formula	symmetry	theory	energy of the lowest opposite-spin conduction state above the conduction band minimum [eV]	energy of the next band above the CBM at the same k-point, relative to the CBM [eV]	minimum energy spacing between the highest and second-highest valence bands near the band edge [eV]	m_h* along the lightest direction [mₑ]	highest hole effective mass in any crystal direction [mₑ]	abs(E_v↑ − E_v↓) [eV]
Cd₃TeS₂	Cmc2₁	a calculation of effective masses (r2SCAN on HSE06's structure, without spin-orbit coupling)	0.00	1.23	0.00	1.23	1.64	0.00